Fr4Na4TeSe3 (I4mm) by HSE06 (remark: doubtful: it includes the strain energy of another functional's geometry) => energy of mixing from FrNaTe and FrNaSe in the P4/nmm structure 8.295 meV/atom